First-principles data

HfN2Zr (P3m1, No. 156) / AM05 (remark: doubtful: the k-mesh, or the interpolation on it, may be too coarse) / density of states within about 0.4 eV of the Fermi level: 0.250 states/eV per atom
Co3Pt2Si10 (I4/mmm), -1.5% biaxial strain in the (100) plane, other dimensions held / PBEsol / density of states within about 0.4 eV of the Fermi level: 0.225 states/eV per atom / energy relative to the unstrained cell: 8.355 meV/atom / mean in-plane stress, positive in tension: -6.717 GPa
CdCuO3Zn (P4mm, No. 99) / rev-vdW-DF2 / density of states within about 0.4 eV of the Fermi level: 0.322 states/eV per atom / spin polarisation near the Fermi level: -1.96 % / largest spin moment on one atom: 0.105 μB
MoReS3Se (Pmm2, No. 25), uniaxial strain ε = -0.8% along [010] / rev-vdW-DF2 / density of states within about 0.4 eV of the Fermi level: 0.442 states/eV per atom / energy relative to the unstrained cell: 0.278 meV/atom / uniaxial stress, positive in tension: -0.446 GPa
HfPdTi (Pnma, No. 62), at 10 GPa / PBE / density of states within about 0.4 eV of the Fermi level: 1.091 states/eV per atom
C14 Fe2Zr (P6_3/mmc, No. 194), at 4.5 GPa / r2SCAN / density of states within about 0.4 eV of the Fermi level: 0.552 states/eV per atom / spin polarisation near the Fermi level: -1.47 % / largest spin moment on one atom: 2.487 μB [experiment: Fe2Zr (MgCu2 type, Fd-3m) at ambient pressure: ordered moment 1.56 μB (for Fe)]
TiW2MoS8 (P3m1) / PBE / density of states within about 0.4 eV of the Fermi level: 0.127 states/eV per atom
MoNbSi8W2 (P2/m, No. 10) / PBE / density of states within about 0.4 eV of the Fermi level: 0.239 states/eV per atom
Ge3SiTi2 (C222, No. 21) / PBEsol / density of states within about 0.4 eV of the Fermi level: 0.357 states/eV per atom / energy relative to the C2 order: -2.362 meV/atom
Cu2MnZr (P4mm, No. 99), in the ZrTiCu2 lattice / PBEsol / density of states within about 0.4 eV of the Fermi level: 0.965 states/eV per atom / spin polarisation near the Fermi level: -23.19 % / largest spin moment on one atom: 3.532 μB
MoN2W (P-6, No. 174) / PBE / density of states within about 0.4 eV of the Fermi level: 0.819 states/eV per atom
NbSSe (P-6m2, No. 187) / PBE (remark: doubtful) / density of states within about 0.4 eV of the Fermi level: 0.692 states/eV per atom
N6Nb3Ti2V (Cm, No. 8) / WC / density of states within about 0.4 eV of the Fermi level: 0.464 states/eV per atom / spin polarisation near the Fermi level: 1.37 % / largest spin moment on one atom: 0.467 μB
PdSSe (Pca2_1, No. 29) / LAK (remark: doubtful) / density of states within about 0.4 eV of the Fermi level: 0.131 states/eV per atom
CMo4P2 (P-62m, No. 189), in the V4CP2 lattice / PBE / density of states within about 0.4 eV of the Fermi level: 0.589 states/eV per atom
CaCd9Co2 (P6/mmm, No. 191) / PBE / density of states within about 0.4 eV of the Fermi level: 0.673 states/eV per atom / spin polarisation near the Fermi level: -48.59 % / largest spin moment on one atom: 1.381 μB
Fe3Ni3Se8 (C2/m) / optB88-vdW / density of states within about 0.4 eV of the Fermi level: 0.808 states/eV per atom / spin polarisation near the Fermi level: -20.30 % / largest spin moment on one atom: 0.906 μB
GeSi3W2 (Cmmm, No. 65), uniaxial strain ε = -2% along [100] / PBEsol / density of states within about 0.4 eV of the Fermi level: 0.170 states/eV per atom / energy relative to the unstrained cell: 6.487 meV/atom / uniaxial stress, positive in tension: -7.714 GPa
Ag2AlCu (Cm, No. 8), ordered, space group Cm, 100% unlike pairs / LDA / density of states within about 0.4 eV of the Fermi level: 0.273 states/eV per atom
Co6Ge6Mg (P6/mmm, No. 191) / PBEsol / density of states within about 0.4 eV of the Fermi level: 0.637 states/eV per atom
AlB2In3N6 (Cm, No. 8) / rev-vdW-DF2 / density of states within about 0.4 eV of the Fermi level: 0.041 states/eV per atom
CPbSiSn (P3m1, No. 156) / rev-vdW-DF2 / density of states within about 0.4 eV of the Fermi level: 0.338 states/eV per atom
B2Mo5Si (T2) / TPSS / density of states within about 0.4 eV of the Fermi level: 0.622 states/eV per atom
MnIr3 (Cmcm) / SCAN / density of states within about 0.4 eV of the Fermi level: 0.877 states/eV per atom / largest spin moment on one atom: 3.024 μB